Computed values

amorphous HfO₂ surface with an OH density of 6.7 nm⁻², reaction [C4H9S]* + HfCp(OMe)3 → OMe* + [C4H9S]Hf(C5H5)(OMe)2 (HfCp(OMe)3 = (cyclopentadienyl)trimethoxohafnium) at a full inhibitor layer of butanethiol (bound by BuSH + OH* → C4H9S* + H2O; 3.3 per nm²), 1.19 nm² surface unit cell, gas-phase pressure of 10 Pa
functional: transition-state theory on ωB97M-V//r2SCAN+rVV10
remark: not checked against measurements; from a constrained structure, not a true saddle; in the adsorbed product the ligand only bridges to the surface; one patch of a glass that a learned potential made; with estimated vibrations
log10 of the site-normalized net reaction rate in s⁻¹ at 150 °C, with competing channels neglected: 1.7
log10 of the site-normalized net reaction rate in s⁻¹ at 250 °C, with competing channels neglected: 0.0
log10 of the site-normalized net reaction rate in s⁻¹ at 350 °C, with competing channels neglected: -1.1

non-crystalline SiO₂ with an areal fluorine density of 4.1 atoms nm⁻², reaction MoOCl4 → MoOCl3* + Cl*, 1.45 nm² surface unit cell, gas-phase pressure of 10 Pa
functional: transition-state theory on ωB97M-V//r2SCAN+rVV10
remark: r2SCAN+rVV10 missed its lab check on sticking probabilities; one patch of a glass that a learned potential made; the slab has a lower form; with estimated vibrations
decadic logarithm of the rate coefficient in s⁻¹ for reaction out of the adsorbed state at 250 °C: -13.8

bare W(110), reaction [C4H11O3P]* + Mo(cht)(CO)3 → [C4H11O3P]Mo(cht)(CO)2* + CO (Mo(cht)(CO)3 = tricarbonyl(cycloheptatriene)molybdenum) at a full inhibitor layer of butylphosphonic acid (bound by BuPO3H2 → PC4H10O3* + ½ H2; 5.4 per nm²), 1.48 nm² cell
functional: optB88-vdW//r2SCAN+rVV10
remark: not checked against measurements; from a constrained structure, not a true saddle
transition-state energy relative to the separated reactants: 5.60 eV
ETS − EIS, with the adsorbed state as initial state (IS): 6.41 eV

bare TiN(100), MoO2Cl2 adsorbed on a full inhibitor layer of butylsilane (bound by SiH3(nBu) → SiC4H11* + ½ H2; 5.6 per nm²), 1.78 nm² cell
functional: rev-vdW-DF2//r2SCAN+rVV10
remark: not checked against measurements; it binds more strongly between the inhibitors
molecular adsorption energy (negative if bound): -0.26 eV

amorphous MoO₃ with an OH density of 4.1 nm⁻², as a model of native Mo oxide, tetrakis(dimethylamido)hafnium adsorbed on a full inhibitor layer of 3-hexyne (bound by hexyne + H* → C6H11*; 2.7 per nm²), simulation cell cross-section 1.46 nm²
functional: rev-vdW-DF2//r2SCAN+rVV10
remark: not checked against measurements; one patch of a glass that a learned potential made
molecular adsorption energy (negative if bound): -0.54 eV

model ruthenium native oxide, disordered RuO₂ on Ru(0001), OH density 3.8 per nm², bis(ethylcyclopentadienyl)ruthenium adsorbed on a full inhibitor layer of butylphosphonic acid (bound by BuPO3H2 + OH* → PC4H10O3* + H2O; 3.8 per nm²), 1.57 nm² surface unit cell, gas-phase pressure of 10 Pa
functional: transition-state theory on optB88-vdW//r2SCAN+rVV10
remark: not checked against measurements; its electronic state is in doubt; one patch of a glass that a learned potential made; with estimated vibrations
lg θeq for molecular adsorption at 250 °C, with no reactions considered: -4.4

bare Ru(0001), reaction HfCl4 → HfCl3* + Cl* at a full inhibitor layer of butylphosphonic acid (bound by BuPO3H2 → PC4H10O3* + ½ H2; 5.7 per nm²), less one molecule per cell,, 1.57 nm² cell, gas at 10 Pa
functional: transition-state theory on rev-vdW-DF2//r2SCAN+rVV10
remark: not checked against measurements; from a constrained structure, not a true saddle; the inhibitors move aside, over an unknown barrier; the reference layer relaxed to a lower form; the top may be a constrained point on the way into the layer; with estimated vibrations
log10 of the site-normalized net reaction rate in s⁻¹ at 150 °C, with competing channels neglected: -19.6
log10 of the site-normalized net reaction rate in s⁻¹ at 250 °C, with competing channels neglected: -15.9
log10 of the site-normalized net reaction rate in s⁻¹ at 350 °C, with competing channels neglected: -13.4

(0001) surface of wurtzite CoO bearing 5.7 bridging OH groups per square nanometre, representing cobalt native oxide, reaction O-H* + Mo(NtBu)2(NMe2)2 → O-Mo(NtBu)2(NMe2)* + HNMe2 (Mo(NtBu)2(NMe2)2 = bis(tert-butylimido)bis(dimethylamido)molybdenum), simulation cell cross-section 1.40 nm²
functional: HSE06-D3(BJ)//r2SCAN+rVV10
remark: r2SCAN+rVV10 missed its lab check on barriers
ETS − EIS, with the adsorbed state as initial state (IS): 0.12 eV
transition-state energy relative to the separated reactants: -1.52 eV

(2×1)-O/Mo(110) with 1/2 ML of O at 3-fold sites, reaction RuCp2 → C10H9Ru* + H* (by C-H scission, with the H going to the surface's O; RuCp2 = bis(cyclopentadienyl)ruthenium), 1.12 nm² surface unit cell, gas-phase pressure of 10 Pa
functional: transition-state theory on rev-vdW-DF2//r2SCAN+rVV10
remark: this method missed its lab check on sticking probabilities; the product can fall back, so it assumes a further step that takes 1 s; with estimated vibrations
log10 of the site-normalized net reaction rate in s⁻¹ at 150 °C, with competing channels neglected: -8.5
log10 of the site-normalized net reaction rate in s⁻¹ at 250 °C, with competing channels neglected: -9.4
log10 of the site-normalized net reaction rate in s⁻¹ at 350 °C, with competing channels neglected: -10.0
log10 of the site-normalized net reaction rate in s⁻¹ at 450 °C, with competing channels neglected: -10.4